Task: estimate the G0W0@ωB97X-D3(BJ)//ωB97X-D3(BJ) result for gaseous GeF2Br2 (name: dibromodifluorogermane) (remark: not checked against measurements).
Answer: E_B of occupied level 10 (numbered from the HOMO, degenerate levels grouped) 25.5 eV and E_B of occupied level 11 (numbered from the HOMO, degenerate levels grouped) 37.0 eV